Calculated properties

LDA gives 2H-carborundum (P6_3mc, No. 186) an effective mass of electrons of 0.36 m₀. Experimentally, SiC (phase not stated) has an electron mass of 0.6 m_e.